Computed values

HfTiRu2H6 in Amm2 was studied in hybrid DFT (HSE06), where its calculated band gap equals 0.00 eV. Within hybrid DFT (HSE06), KIrIO6 in P312 is found to have a calculated band gap of 1.65 eV. Rb3Ag2VBr9 in P-3m1 was studied in hybrid DFT (HSE06), where its calculated band gap equals 0.00 eV. Within hybrid DFT (HSE06), Ca3UP4 in P2/c is found to have a calculated band gap of 1.53 eV. Within hybrid DFT (HSE06), Ca2SnSbN in P4/mmm is found to have a calculated band gap of 0.00 eV. Within GW (G0W0@r²SCAN), Sr3Sn2O7 in I4/mmm is found to have a calculated band gap of 4.56 eV. LaInS2 in P63/mmc was studied in hybrid DFT (HSE06), where its calculated band gap equals 1.95 eV. In the lab, In4Sn3O12 (phase not stated) shows an optical gap of 3.5 eV (film, 1e+21 carriers per cm³, 298 K, rough value, sputtered at room temperature, degenerate n-type, optical transmission). Within GW (G0W0@r²SCAN), In4Sn3O12 in P-1 is found to have a calculated band gap of 3.06 eV. Ca2Ce3PuN6 in C2/m was studied in DFT (r2SCAN), where its calculated band gap equals 0.00 eV. Within DFT (r2SCAN), Mg2FeIr5B2 in P4/mbm is found to have a calculated band gap of 0.00 eV. Li2MnF4 in P4_322 was studied in hybrid DFT (HSE06), where its calculated band gap equals 5.38 eV. Within hybrid DFT (HSE06), LiCeOSe in P4/nmm is found to have a calculated band gap of 2.94 eV. Within hybrid DFT (HSE06), HoTe2O5Cl in P-1 (remark: 4f levels left out) is found to have a calculated band gap of 4.00 eV. Gd2Si2O7 (gadolinium pyrosilicate) in P2_1/c was studied in hybrid DFT (HSE06), where its calculated band gap equals 6.48 eV. Within hybrid DFT (HSE06), C12H15N5O8 in P-1 is found to have a calculated band gap of 3.91 eV. Within hybrid DFT (HSE06), InCrSeF2 in P4/mmm is found to have a calculated band gap of 0.00 eV. Within DFT (r2SCAN), La2Pd9Sb3 in Cmcm is found to have a calculated band gap of 0.00 eV. Sc5NpN6 in C2/m was studied in hybrid DFT (HSE06), where its calculated band gap equals 0.00 eV. Within GW (G0W0@r²SCAN), ordered Hf0.75Zr0.25O2 in P-1 is found to have a calculated band gap of 5.98 eV. C6H16Cl4MnN2 in P2_1/m was studied in r²SCAN+rVV10, where its calculated band gap equals 4.12 eV. Within hybrid DFT (HSE06), SrAlGeF in P4/nmm is found to have a calculated band gap of 0.00 eV. C5H4CuN2O4 in P2_1/c was studied in r²SCAN+rVV10, where its calculated band gap equals 1.21 eV. Within hybrid DFT (HSE06), WMoTe2Se2 in P-6m2 is found to have a calculated band gap of 0.62 eV. Within hybrid DFT (HSE06), C8H12BGaIN4S2 in C2/m is found to have a calculated band gap of 3.39 eV. K2PdHgH6 in Fm-3m was studied in DFT (r2SCAN), where its calculated band gap equals 1.32 eV. Within r²SCAN+rVV10, Sc4Sb3Te in Cmmm is found to have a calculated band gap of 0.00 eV. Within hybrid DFT (HSE06), TlErIn2Br6 in R3 (remark: 4f levels left out) is found to have a calculated band gap of 3.57 eV. Within hybrid DFT (HSE06), C16H12CdO5 in P2/c is found to have a calculated band gap of 2.52 eV. Within DFT (r2SCAN), CaMn2Si2 in I4/mmm is found to have a calculated band gap of 0.00 eV. Within DFT (r2SCAN), Cs2Pa3NpO12 in R-3m is found to have a calculated band gap of 1.08 eV. CrTi4S8 in R-3m was studied in hybrid DFT (HSE06), where its calculated band gap equals 0.00 eV. Within hybrid DFT (HSE06), InTeS in P2_1/c is found to have a calculated band gap of 0.49 eV.